In4AsP3 (P-43m), F on P's site, an ordered alloy by r2SCAN+rVV10 -> distance between F and its nearest neighbor In in the +2 charge state 2.25 Å, fluorine displacement from the lattice site in the +2 charge state 0.67 Å, distance between F and its nearest neighbor In in the 0 charge state 2.21 Å, fluorine displacement from the lattice site in the 0 charge state 1.13 Å